Calculations on a Cl atom (in C6H18ClGaSbSi2; bonded to Ga; accepting an H bond from O) of the adsorbed product of the step O-GaCl2* + Sb(SiMe3)3 → O-GaCl(Sb(SiMe3)2)* + SiMe3Cl (earlier: GaCl3 monomer binds at O-H and loses Cl as HCl) on α-cristobalite SiO2(101) with 4.9 single silanols per nm² (coverage 0.61 per nm²) with r2SCAN on r2SCAN+rVV10 geometries (remark: the product may have lower forms) yield a ground-state partial charge on Cl from Bader analysis of -0.62 e.

Calculations on a Cl atom (in Cl4W; bonded to W, and to Mo of the surface) of reacted WCl5 (split into Cl4W (on Mo and O) and Cl (on Mo)) on O(2×1)/Mo(110) with threefold-hollow adsorption at θ_O = 0.5 (coverage 0.89 per nm²) with r2SCAN on r2SCAN+rVV10 geometries (remark: other products may be lower) yield a ground-state partial charge on Cl from Bader analysis of -0.53 e, an atoms-in-molecules (AIM) charge on Cl with the core vacancy present and its charge counted of -0.01 e and a ΔN<sub>Bader</sub> of the adsorbate (core-hole state minus ground state, overestimates charge transfer) of 0.72.

Calculations on a Cl atom (bonded to Hf, and to La of the surface; one of 2 alike) of intact adsorbed HfCl4 on clean hexagonal La<sub>2</sub>O<sub>3</sub>(0001) (coverage 0.83 per nm²) with r2SCAN on r2SCAN+rVV10 geometries yield a ground-state partial charge on Cl from Bader analysis of -0.67 e and a spread of the Cl 2p3/2 initial-state shifts across like atoms (highest minus lowest) of 0.21 eV.

With r2SCAN on r2SCAN+rVV10 geometries, we obtain for a Cl atom (bonded to Hf of the surface) of reacted PCl3 (split into Cl2P (on Hf and O) and Cl (on Hf)) on hydroxylated monoclinic HfO2(-111), with 2.3 terminal OH and 2.3 bridging OH per nm² (coverage 0.76 per nm²) (remark: other products may be lower) a ground-state partial charge on Cl from Bader analysis of -0.70 e, an atoms-in-molecules (AIM) charge on Cl with the core vacancy present and its charge counted of 0.05 e and a ΔN<sub>Bader</sub> of the adsorbate (core-hole state minus ground state, overestimates charge transfer) of 0.23.

With r2SCAN on r2SCAN+rVV10 geometries, we obtain for a Cl atom (in Cl3Si; bonded to Si) of the adsorbed product of the step SiCl3* → SiCl2* + Cl* (earlier: Si2Cl6 dissociates at its bond to SiCl3; SiCl3 = trichlorosilyl) on clean (100) surface of TiN (coverage 0.86 per nm²) (remark: the program warned about the relaxation's electronic state; the product may have lower forms) a ground-state partial charge on Cl from Bader analysis of -0.74 e.

With r2SCAN on r2SCAN+rVV10 geometries, we obtain for a Cl atom (bonded to Nb; Cl-Nb 2.34 Å) of intact adsorbed NbCl5 on 0.25 ML O(fcc)/Ir(111)-(2×2) (coverage 0.98 per nm²) (remark: partly dissociated, with a bond stretched by over 18%; at best metastable, as a reacted form is lower; a bond of the surface opens) a ground-state partial charge on Cl from Bader analysis of -0.54 e, an atoms-in-molecules (AIM) charge on Cl with the core vacancy present and its charge counted of 0.04 e and a ΔN<sub>Bader</sub> of the adsorbate (core-hole state minus ground state, overestimates charge transfer) of 0.72.

Calculations on a Cl atom (bonded to 3 F, and to O of the surface) of intact adsorbed ClF3 on bare monoclinic ZrO2(-111) (coverage 0.75 per nm²) with r2SCAN on r2SCAN+rVV10 geometries (remark: at best metastable, as a reacted form is lower) yield a ground-state partial charge on Cl from Bader analysis of 1.11 e.

Calculations on a Cl atom (in Cl3Ti; bonded to Ti; accepting an H bond from S; one of 3 alike) of the adsorbed product of the step S-H* + TiCl4 → S-TiCl3* + HCl on Ge(100)-(2×1), with one SH and one H on each dimer, and every SH on the same side of the row (coverage 0.78 per nm²) with r2SCAN on r2SCAN+rVV10 geometries (remark: the product may have lower forms; less sure, as electrons probably drifted into a level that the hole pulls down) yield an atoms-in-molecules (AIM) charge on Cl with the core vacancy present and its charge counted of 0.07 e and a ΔN<sub>Bader</sub> of the adsorbate (core-hole state minus ground state, overestimates charge transfer) of 0.30.

Calculations on a Cl atom (in Cl3Zr; bonded to Zr) of reacted ZrCl4 (split into Cl3F2Zr (with F2 from the slab, on O and Zn) and Cl (on Zn)) on ZnO(10-10) (wurtzite), fluorinated, 11.9 F per square nanometre (coverage 0.75 per nm²) with r2SCAN on r2SCAN+rVV10 geometries (remark: the surface is metastable, as it has a lower form; other products may be lower) yield a ground-state partial charge on Cl from Bader analysis of -0.58 e, an atoms-in-molecules (AIM) charge on Cl with the core vacancy present and its charge counted of 0.11 e and a ΔN<sub>Bader</sub> of the adsorbate (core-hole state minus ground state, overestimates charge transfer) of 0.30.

With r2SCAN on r2SCAN+rVV10 geometries, we obtain for a Cl atom (bonded to In of the surface) of the adsorbed product of the step HfCl4 → HfCl3* + Cl* on bare InAs(110) (coverage 0.64 per nm²) (remark: the product may have lower forms) a ground-state partial charge on Cl from Bader analysis of -0.64 e, an atoms-in-molecules (AIM) charge on Cl with the core vacancy present and its charge counted of 0.05 e and a ΔN<sub>Bader</sub> of the adsorbate (core-hole state minus ground state, overestimates charge transfer) of 0.25.

With r²SCAN, we obtain for the Re-Cl pair (Re<sub>W</sub>–Cl<sub>Se</sub>) in 2H-tungsten diselenide (P6<sub>3</sub>/mmc) (2H polytype, at the measured lattice, charge 0, atom: Cl with 2 W at 2.50 Å, 2 Se at 3.05 Å and 1 Re at 3.15 Å, part of the defect) a ground-state q<sub>Bader</sub>(Cl) of -0.58 e.

With r2SCAN on r2SCAN+rVV10 geometries, we obtain for a Cl atom (in Cl4W; bonded to W; accepting 2 H bonds from O; one of 4 alike) of the adsorbed product of the step O-H* + WCl5 → O-WCl4* + HCl on hydroxylated α-Al<sub>2</sub>O<sub>3</sub>(0001) slab carrying 15.3 bridging OH groups per square nanometer of surface (coverage 0.73 per nm²) (remark: the product may have lower forms) a ground-state partial charge on Cl from Bader analysis of -0.56 e, an atoms-in-molecules (AIM) charge on Cl with the core vacancy present and its charge counted of 0.07 e, a ΔN<sub>Bader</sub> of the adsorbate (core-hole state minus ground state, overestimates charge transfer) of 0.17 and a spread of the Cl 2p3/2 initial-state shifts across like atoms (highest minus lowest) of 0.19 eV.